Calculated properties

Compound  Symmetry  Case  Method  Remark  Result
sodium barium palladium hydride (NaBaPdH₃)  P6₃/mmc, No. 194  substitutional calcium on the sodium site, 1 out of 6  revPBE  doubtful: it includes the strain energy of another functional's geometry  substitutional energy 0.0 eV
GeSiO4  Pmmm  neutral Si vacancy (site 1 of 2), 36-atom cell, from the pure elements  SevenNet-l3i5 (machine-learned potential)  -  ΔE_f 13.9 eV
B2 NiAl  -  substitutional zinc on the aluminum site, 1 out of 16  PBEsol  -  unit cell dimension a 2.862 Å; average nearest-neighbor distance at the 8-coordinate dopant site 2.499 Å; volumetric strain based on volume per atom -0.039 %
nickel silicide (NiSi₂)  P3̄m1, No. 164  (112̄0) surface plane, 4.3-Å-thick slab  PBEsol  doubtful  density of states within about 0.2 eV of the Fermi energy 0.394 states/eV per atom